DFT results

A surface As atom (bonded to 3 Ga, and to Al of the adsorbate; 0.2 Å below the adsorbate-free surface's top heavy atom) beside intact adsorbed AlMe2(OiPr) on bare, unpassivated (110) GaAs (at a coverage of 0.74/nm²) was studied in PBEsol ΔSCF on r2SCAN+rVV10 geometries (remark: its lab check passed, but had no case like this; its calibration, in a metal, may not carry over), where its core-level As 3d5/2 binding energy (from the vacuum level of the adsorbate-free surface, calibrated to one measured line) equals 45.87 eV. An As atom (in AsH2; bonded to 2 H, and to 2 Ga of the surface) of reacted AsH3 (split into AsH2 (on Ga) and H (on O)) on bare β-Ga2O3(010) (coverage 0.73 per nm²) was studied in HSE06 ΔSCF on r2SCAN+rVV10 geometries (remark: its lab check passed, but had no case like this; the surface is metastable, as it has a lower form; its calibration, in a metal, may not carry over; other products may be lower), where its core-level As 3d5/2 binding energy (from the vacuum level of the adsorbate-free surface, calibrated to one measured line) equals 48.37 eV.